First-principles data

crystal & symmetry & system & method & remark & result \\
\hline
amorphous InZnO_x (In/Zn = 1/3) & - & Zn atom (bonded to 5 O at 2.03 to 2.12 Å), melt-quench model no. 5, without defects & LAK on r2SCAN geometries & such values missed their lab check; a learned potential made the glass & QCC C_Q for Zn-67 19.5 MHz \\
anatase O2Ti & I41/amd, No. 141 & substitutional nitrogen impurity at the oxygen site, total spin moment of 0 μB in the +7 charge state and 1 μB in the +6 charge state & DD-r2SCAN & it has rearranged away from the named sites; the same atoms are lower as another defect; one charge is never the lowest (negative U); an unsure charge correction; such values missed their lab check & Franck–Condon relaxation energy in charge state +7 after a vertical transition from charge state +6 1.92 eV; Franck–Condon relaxation energy in charge state +6 after a vertical transition from charge state +7 1.73 eV \\
rhombohedral AlLaO3 & - & substitutional lithium impurity at the lanthanum site & r²SCAN & - & nearest-neighbor Li-O distance (charge state 0) 2.11 Å; Li dopant offset from the lattice site at q = 0 0.52 Å; nearest-neighbor Li-O distance (charge state -1) 2.10 Å; Li dopant offset from the lattice site at q = -1 0.77 Å; nearest-neighbor Li-O distance (charge state -2) 2.15 Å; Li dopant offset from the lattice site at q = -2 0.56 Å \\
wurtzite-structure AlN with 6.25% cation-site occupancy by hafnium and 2.08% charge-compensating metal-site vacancies & - & (0001) film, εxx = εyy = -2%, single SQS cell (Al44Hf3N48), lowest unconstrained switching pathway found, 48 f.u. switched & PBEsol & not checked against measurements & polarization switching barrier 81.9 meV per formula unit \\
OZn & P63mc, No. 186 & wurtzite, uniaxial strain perpendicular to the (10-10) plane, in-plane lattice parameters fixed & r²SCAN & - & longitudinal stiffness coefficient in the linear elastic regime 212 GPa \\
Si–N bond cleavage by H3PO4 together with H3O⁺ in the silicon nitride cluster model Si(NHSiH3)2(NH2)-NHSiH3 in aqueous solution & - & 3 more waters included explicitly, 1 mol dm⁻³ etchant with its components already associated, proceeds associatively & ωB97M-V/SMD//B3LYP-D4 & this method missed its lab check & ΔGPC relative to isolated reactants (T = 25 °C) -75.5 kJ mol⁻¹ \\
HfSiO4 & I41/amd & Ti on Hf's site, charge +1, spin 1/2, about C1 symmetry, nucleus: O with 1 Si at 1.67 Å and 1 Hf at 2.13 Å, with the most spin & HSE06 & - & oxygen-17 hyperfine interaction tensor eigenvalue closest to zero 53.6 MHz; intermediate-magnitude principal value of the ¹⁷O hyperfine tensor 54.5 MHz; oxygen-17 hyperfine interaction tensor eigenvalue farthest from zero -262 MHz; core-polarization contribution to the ¹⁷O isotropic hyperfine coupling constant 88.7 MHz \\
pristine NiO(100) surface & - & etch step *OH + *OH → *O + H2O(g) (H2O forming from OH and a neighbouring OH; once the site has reacted with 2 HBr), cell area 1.38 nm² & r2SCAN+rVV10 & no Hubbard U & O-H separation at the saddle point (bond formed in the reaction) 1.00 Å; O-H separation at the saddle point (bond broken in the reaction) 1.74 Å; O–Ni separation at the saddle point (shortest of 3 bonds broken in the reaction) 2.09 Å; O–Ni separation at the saddle point (longest of 3 bonds broken in the reaction) 2.99 Å; minimum possible magnitude of the TS imaginary frequency 189 1/cm \\
zinc-blende GaP & F-43m, No. 216 & vacancy on the phosphorus sublattice adjacent to interstitial hydrogen, charge +1, spin 1/2, about Cs symmetry, nucleus: Ga with 4 P at 2.36 to 2.38 Å, 3.87 Å from the atom with the most spin, mean of 2 alike & PBEsol on HSE06 geometries & this charge is never the stable one & Voronoi spin population of the atom 0.014 electrons \\
β-Si3N4(0001) (NH2: 6.0/nm², NH: 6.0/nm²) & - & reaction N-SiH(NMe2)2* + NH2 → N-SiH(NMe2)(NMeCH2)* + NH3 (hydrogen abstraction by a radical; following N-H* + SiH(NMe2)3 → N-SiH(NMe2)2* + HNMe2; the grafted Si is bonded to one NH of the surface), simulation cell of area 1.50 nm² & r2SCAN+rVV10 & not checked against measurements; a lower path may exist & ΔE‡ relative to the adsorbed reactants 0.00 eV; relative energy of the TS (separated reactants = 0) -0.14 eV; backward activation energy from the adsorbed product complex 0.80 eV; overall barrier Eb (biggest climb from any state to a downstream state, up to and including desorption) 0.20 eV \\
fourth transition state in the aqueous cleavage of the Si-O bond of Si(OH)3-OHf(OH)3 (a cluster model of a silicate of Hf) by H3PO4 & - & 3 further explicit waters, etchant at 1 mol/L, associative path; at this point: Si-O breaks & ωB97M-V/SMD//B3LYP-D4 & - & Wiberg index of the scissile Si–O bond to the leaving group 0.23; IAO charge on the central Si atom 1.90 e; IAO charge on the leaving O -0.80 e \\
reaction Ru(cymene)(chd)* → Ru(chd)* + cymene* on Ru(0001) precovered with 5.7 NH per nm² & - & 1.59 nm² cell, chd: 1,3-cyclohexadiene, cymene: p-cymene & RPBE//rev-vdW-DF2 & the path may rise further; only an estimate, as no saddle converged; the reactant is unbound in this method, so this means little & activation energy (Ea) relative to the adsorbed reactant state 2.04 eV \\
amorphous indium gallium zinc oxide with an atomic ratio of In:Ga:Zn = 1:4:1 & - & In atom (bonded to 6 O at 2.11 to 2.48 Å), melt-quench model no. 7, without defects & LAK on r2SCAN geometries & such values missed their lab check, which had only other elements; a learned potential made the glass & ¹¹⁵In quadrupolar coupling constant C_Q 202 MHz \\
diffusion of the interstitial N along the coincidence interface of C54 TiSi2(001) with two sheets of graphene & - & matched at 1:4 surface cells, rotated by 0.1°, graphene strained by -2.8% and -3.4%, with a the shortest axis and c the longest & rev-vdW-DF2 & the same calculation in r2SCAN missed its lab check; an idealized interface & barrier height for diffusive migration along [110] 1.68 eV; migration activation energy in-plane, at right angles to [110] 1.68 eV; minimum migration barrier over directions, relative to the bulk value 0.81 eV; migration barrier in the easiest direction minus the bulk's, plus the segregation energy -0.89 eV \\
a shorted capacitor of wurtzite AlN (0001) between Ti-ended TiN(111) electrodes & - & 8 cation planes thick, rock-salt TiN strained to fit the film, abrupt single-domain model, with 1/3 N removed for each outermost cation at its top interface, polarized away from the top interface & LDA on r2SCAN+rVV10 geometries & the same calculation in HSE06 missed its lab check & φBn at the interface where P points from the electrode into the film 0.95 eV; n-type Schottky barrier with polarisation pointing towards the interface 2.17 eV; p-type Schottky barrier with polarisation pointing away from the interface 3.41 eV; depth of the valence-band maximum below the electrode Fermi level (P toward the interface) 2.18 eV \\
La2O3(0001) (hexagonal phase, clean surface) & - & C atom (bonded to O and Mo, and to La of the surface) of intact adsorbed Mo(CO)6, at a coverage of 0.83/nm² & HSE06 ΔSCF on r2SCAN+rVV10 geometries & not checked against measurements; a bond of the surface opens; a little less sure, as it converged slowly & core-level C 1s binding-energy shift relative to C bonded to O and Mo in gaseous hexacarbonylmolybdenum -2.45 eV \\
amorphous SiO2 with 4.1 × 10¹⁴ OH groups/cm² & - & reaction O-H* + SiH3(NsBu2) → O-SiH3* + HNsBu2 (first ligand exchange; NsBu2 = di-sec-butylamido), simulation cell of area 1.45 nm² & transition-state theory on HSE06-D3(BJ)//r2SCAN+rVV10 & r2SCAN+rVV10 missed its lab check on barriers; one patch of a glass that a learned potential made; the products lie above the transition state & lg(k/s⁻¹) from an intermediate at 100 °C 11.2; lg(k/s⁻¹) from an intermediate at 200 °C 11.6; lg(k/s⁻¹) from an intermediate at 300 °C 11.8; lg(k/s⁻¹) from an intermediate at 400 °C 12.0 \\
MgZn3Se4 & P-43m & Cr on Zn's site, an ordered alloy & r2SCAN with HSE06 band edges & less sure for a partly filled d or f shell; the host's gap may be too narrow; this method missed its lab check & trap level Et − Ev (+1/0) 0.92 eV; trap depth Ec − Et (+1/0) 1.72 eV; trap level Et − Ev (0/-1) 2.21 eV; trap depth Ec − Et (0/-1) 0.43 eV \\
reconstructed amorphous Al2O3 with OH, plus 5.4 HF per nm² & - & recoil ejection of AlF2 from the surface, outward normal recoil of the entire AlF2 group, E = 10.2 eV (2 Al-O + 1 Al-F bonds to the substrate, Al depth 1.29 Å from the topmost atom), 1.11 nm² lateral cell, 0 K, 1 trajectory, ejected fragment = kicked atoms + ligands carried along − any that split off & r2SCAN molecular dynamics & may be off, as the trajectory didn't conserve energy well; a learned potential made the glass & μ of the departing fragment within its integration spheres at 135.04 fs 0.00 μ_B; μ of the departing fragment within its integration spheres at 165.04 fs 0.00 μ_B; μ of the departing fragment within its integration spheres at 189.19 fs 0.00 μ_B; μ of the departing fragment within its integration spheres at 221.09 fs 0.00 μ_B; μ of the departing fragment within its integration spheres at 269.17 fs 0.00 μ_B \\
amorphous indium gallium zinc oxide with an atomic ratio of In:Ga:Zn = 1:2:1 & - & Zn atom (bonded to 3 O; to 4 O without the defect; 3.84 Å from the defect) at an O vacancy (charge 0; the missing O was bonded to 1 In and 2 Ga; nearest metals Ga at 1.6 Å, Ga at 1.6 Å, In at 2.9 Å, Ga at 3.1 Å and Zn at 3.1 Å) & HSE06 on r2SCAN geometries & such values missed their lab check; a learned potential made the glass & QCC C_Q for Zn-67 51.3 MHz \\
wurtzite AlN & - & substitutional scandium impurity at the aluminum site adjacent to interstitial hydrogen, net magnetization 0 μB (q = +1), 1 μB (q = 0), metastable geometry for q = +1 & r²SCAN & one charge is never the lowest (negative U); the carrier moves to other atoms on the way, and a lower barrier may exist; one vibration describes it poorly; such barriers missed their lab check, and real ones can be far lower & electron capture barrier Eb (classical, CCD, initial charge state q = +1) 0.06 eV \\
MoI4 adsorbed on Mo(110) precovered with 10.7 Si per nm² & - & 1.12 nm² cell & optB88-vdW//rev-vdW-DF2 & the same calculation in rev-vdW-DF2 missed its lab check on clean surfaces; an adsorbed state may be short-lived & energy of adsorption (negative = exothermic) -2.95 eV \\
yttrium-doped wurtzite AlN (33.3% of cation sites) & - & (0001) epitaxial film, biaxial strain of -1%, alloy modelled by one Al32Y16N48 SQS, spatially uniform P reversal passing through hexagonal BN-like layers & r²SCAN & - & ferroelectric polarization Ps along c, half of the total reversal 2P_s 111.6 μC/cm² \\
As2Se3 in non-crystalline form & - & reaction As-Se + H2 → As-H + H-Se of one molecule with one As-Se bond, at the transition state of one 2.52-Å bond, selected as giving a low product energy, whose attacked As carries 3 Se and whose leaving Se carries 2 As set at 87° to the bond & r2SCAN+rVV10 & a learned potential made the glass & imaginary-mode wavenumber with the rest of the host held rigid 1056 1/cm; distance of the departing selenium atom from the attacked arsenic atom 2.83 Å; As···H separation of the attacked centre and the guest molecule's attacking atom 1.80 Å; distance between the molecule's attacking and transferred hydrogen atoms 1.07 Å; distance between the leaving-group selenium and the transferring hydrogen 1.74 Å \\